Cd2Be4Se3S3 in P1 | PBEsol | energy of formation -0.79 eV per atom